Simulation summary

gaseous WBr5⁺, singlet, cation of: tungsten pentabromide by ωB97X-D3(BJ) -> shortest W-Br distance (center to ligand) 2.343 Å, longest W-Br distance (center to ligand) 2.379 Å, smallest Br-W-Br angle 90 degrees, largest Br-W-Br angle 180 degrees